compound  symmetry  case  method  remark  result
Nb2O2(SO4)3  Pna21  F on O's site, site 4a at 0.12 0.65 0.23  r2SCAN with HSE06 band edges  further charges may be stable  FWHM at 300 K of the luminescence from hole capture by a centre of charge 0 0.80 eV
C₇H₁₀Al₃FNO₁₂P₃  P1̄  V_{O}, site 2i at 0.35 1.0 0.81  r2SCAN+rVV10 with HSE06 band edges  further charges may be stable  FWHM at 300 K of the luminescence from hole capture by a centre of charge 0 0.89 eV
Cu2 Mg1 S2 Se2 Si1  Fmm2  V_{Se}  r2SCAN with HSE06 band edges  -  luminescence band width at 300 K for capture of an electron by the defect with charge +2 0.32 eV
F1 La3 Mo4 O16  P1̄  Nb_{Mo}, site 2i at 0.31 0.09 0.01  r2SCAN with HSE06 band edges  further charges may be stable  luminescence band width at 300 K for capture of an electron by the defect with charge 0 0.72 eV
N3 Sr2 Ta1  Cmc2₁  Nᵢ  r2SCAN with HSE06 band edges  -  FWHM at 300 K of the luminescence from hole capture by a centre of charge -1 0.59 eV
pirquitasite (silver zinc tin sulfide)  I4̄  Sn_{Zn}  r2SCAN with HSE06 band edges  further charges may be stable  FWHM at 300 K of the luminescence from hole capture by a centre of charge +1 0.39 eV
gudmundite (FeSbS)  -  F_{S}  r2SCAN with HSE06 band edges  further charges may be stable  luminescence band width at 300 K for capture of an electron by the defect with charge +1 0.24 eV
O2 Rb1 Tm1  R3̄m  V_{O}  r2SCAN with HSE06 band edges  further charges may be stable  FWHM at 300 K of the luminescence from hole capture by a centre of charge +1 0.50 eV